[LDA] In2ScAlN4 [R3m, #160], +1% biaxial strain in (0001), no Poisson relaxation: computed band gap = 1.4 eV